First-principles data

Ba3Au9Sn2 [C2/m], neutral Sn vacancy, 28-atom cell, from the pure elements
functional: r²SCAN+SOC
remark: doubtful: it includes the strain energy of another functional's geometry
formation energy: 0.95 eV

tetragonal InGaAl₂N₄ [I4̄2m, no. 121], neutral Ga-on-N antisite, 40-atom cell, chemical potentials of the pure elements
functional: LDA
remark: doubtful: it includes the strain energy of another functional's geometry
formation energy: 7.00 eV

triclinic Hf₃Ta₃NbC₇ [P1, no. 1], neutral vacant Hf site (site 3 of 3), 28-atom cell, chemical potentials of the pure elements
functional: MACE-MPA-0 (machine-learned potential)
formation energy: 6.16 eV

tetragonal TaRhCoZn [I4̄m2, no. 119], neutral vacant Ta site, 32-atom cell, chemical potentials of the pure elements
functional: HSE06
remark: doubtful: it includes the strain energy of another functional's geometry
formation energy: 3.96 eV

tetragonal Hf₄NiSi [I422, no. 97], neutral vacant Si site, 24-atom cell, chemical potentials of the pure elements
functional: HSE06
remark: doubtful: it includes the strain energy of another functional's geometry
formation energy: 3.67 eV

tetragonal Zr₄N₃ [I4/mmm, no. 139], neutral O interstitial defect, N-rich environment, 35 atoms per supercell
functional: OFR2
remark: doubtful: it includes the strain energy of another functional's geometry
formation energy: -5.16 eV

tetragonal Rh₃CuAl₂ [P4/mmm, no. 123], neutral vacant Rh site (8-fold site), 24-atom cell, chemical potentials of the pure elements
functional: PET-MAD-S 1.6 (machine-learned potential)
formation energy: 1.48 eV

hexagonal TiMo₃Te₈ [P6̄m2, no. 187], neutral vacant Mo site (site 2 of 2), 36-atom cell, chemical potentials of the pure elements
functional: HSE06
remark: doubtful: it includes the strain energy of another functional's geometry
formation energy: 4.46 eV

tetragonal Ti₅Ru₄Ga [P4/mmm, no. 123], neutral Ru-on-Ga antisite, 40-atom cell, chemical potentials of the pure elements
functional: PET-OMAD-S (machine-learned potential)
formation energy: -0.60 eV

rhombohedral Ti₃Mo₂Al₂C₃ [R3m, no. 160], neutral vacant Mo site (site 1 of 2), 40-atom cell, chemical potentials of the pure elements
functional: r2SCAN
formation energy: 2.99 eV

rhombohedral Ga₇P₆Sb [R3m, no. 160], neutral vacant Ga site (site 6 of 7), 42-atom cell, chemical potentials of the pure elements
functional: LDA
remark: doubtful: it includes the strain energy of another functional's geometry
formation energy: 3.95 eV

PuReB2 [Pnma], neutral Re vacancy, 32-atom cell, from the pure elements
functional: SevenNet-0 (machine-learned potential)
formation energy: 1.61 eV

trigonal Ga₃AlN₃P [P3m1, no. 156], neutral vacant Ga site (site 4 of 6), 48-atom cell, chemical potentials of the pure elements
functional: HSE06
remark: doubtful: it includes the strain energy of another functional's geometry
formation energy: 6.71 eV

PdGeTe [P213], neutral Pd-on-Ge antisite, 24-atom cell, from the pure elements
functional: r2SCAN
formation energy: 0.89 eV

tetragonal Pt₂AuCu₅ [I4/mmm, no. 139], neutral vacant Pt site, 32-atom cell, chemical potentials of the pure elements
functional: HSE06
remark: doubtful: it includes the strain energy of another functional's geometry
formation energy: 1.62 eV

HfTi2C2N [P3m1], neutral N-on-C antisite (next to 6 Ti), 54-atom cell, from the pure elements
functional: rev-vdW-DF2
remark: doubtful: it includes the strain energy of another functional's geometry
formation energy: -1.98 eV

Mn2Au3 [Fmmm], neutral Mn vacancy, 30-atom cell, Mn-rich
functional: PBEsol
formation energy: 0.77 eV

tetragonal MoOBr₄ [I4, no. 79], neutral Br interstitial, 30-atom cell, chemical potentials of the pure elements
functional: LDA
remark: doubtful: it includes the strain energy of another functional's geometry
formation energy: -0.05 eV

tetragonal Ti₂Au [I4/mmm, no. 139], neutral H interstitial defect, Ti-rich environment, 27 atoms per supercell
functional: rMS-RPBEl
remark: doubtful: it includes the strain energy of another functional's geometry
formation energy: -0.30 eV

monoclinic YSc₃Al₄N₈ [Cm, no. 8], neutral O interstitial defect, 48-atom cell, chemical potentials of the pure elements
functional: SevenNet-l3i5 (machine-learned potential)
formation energy: -0.45 eV

monoclinic Pb₄SSeTe₂ [Pm, no. 6], neutral S-on-Se antisite, 32-atom cell, chemical potentials of the pure elements
functional: HSE06
remark: doubtful: it includes the strain energy of another functional's geometry
formation energy: 0.21 eV

Ti2RuAl3 [P63/mmc], neutral Al vacancy, 36-atom cell, from the pure elements
functional: optPBE-vdW
remark: doubtful: it includes the strain energy of another functional's geometry
formation energy: 1.97 eV

hexagonal Ni₇Ge₄ [P6̄m2, no. 187], neutral Ni-on-Ge antisite (10-fold site), Ni-rich environment, 33 atoms per supercell
functional: SevenNet-l3i5 (machine-learned potential)
formation energy: -0.58 eV

Ca2Au3Zn4Al [P-4m2], neutral Al-on-Au antisite (8-fold site), 30-atom cell, from the pure elements
functional: PET-MAD-S 1.6 (machine-learned potential)
formation energy: 0.32 eV